Simulation summary

Calculations on In2TlRbSe4 [I422, no. 97] (temperature: 300) with r²SCAN+rVV10 yield a κ_L along c at 300 K (r2SCAN-BTE) of 1.12 W m-1 K-1.